DFT-r2SCAN gives Sr$_{4}$Mg$_{3}$Ag (P4/mmm) a colour CIELAB (L*) of 78, a colour CIELAB (a*) of -6, a colour CIELAB (b*) of -6 and a colour CIELAB (C*) of 8.

DFT-r2SCAN gives Ca$_{2}$MgAl$_{2}$ (Immm) a colour CIELAB (L*) of 85, a colour CIELAB (a*) of 2, a colour CIELAB (b*) of 7 and a colour CIELAB (C*) of 7.